First-principles data

Crystal, Space group, Case, Functional, Result
orthorhombic CrPdAs(001) slab, "Pnma, orthorhombic", 15.1 Å slab, r2SCAN, density of states within about 0.2 eV of the Fermi energy 0.395 states/eV per atom; spin polarisation near the Fermi level 27.55 %; largest atomic spin magnetic moment 3.590 μB
Y3Zn2Ga, -, "slab cut parallel to the (110) plane, ~8 Å thick, outermost Ga replaced by In", r2SCAN, density of states within about 0.2 eV of the Fermi energy 0.725 states/eV per atom
tetragonal La5SnTe4, "I4/m, tetragonal", -, r2SCAN, density of states within about 0.2 eV of the Fermi energy 0.563 states/eV per atom
tetragonal Fe2RhAu, "I4/mmm, tetragonal", -, AM05, density of states within about 0.2 eV of the Fermi energy 0.691 states/eV per atom; Fermi-surface average of vF 4.024 10⁵ m/s; spin polarisation near the Fermi level -41.74 %; largest atomic spin magnetic moment 2.834 μB
monoclinic ZrCoSi(010) slab, "P2_1/m, monoclinic", 7.5 Å slab, HSE06, density of states within about 0.2 eV of the Fermi energy 0.413 states/eV per atom
monoclinic Hf3Ta2S2Se8, "Cm, monoclinic", "nanosheet, 1-layer-thick film", r²SCAN+rVV10, density of states within about 0.2 eV of the Fermi energy 0.321 states/eV per atom
cubic MoAl, "Fd-3m, cubic", -, LDA, density of states within about 0.2 eV of the Fermi energy 0.289 states/eV per atom
AuAg4In, P3m1, -, PBEsol, density of states within about 0.2 eV of the Fermi energy 0.267 states/eV per atom